Calculated properties

Q: What does r2SCAN give for In2(CN2)3 (space group R-3c)?
A: The ⟨V_Bader⟩(In) is 12.6 Å³, the ⟨V_Bader⟩(C) is 6.8 Å³ and the ⟨V_Bader⟩(N) is 17.5 Å³.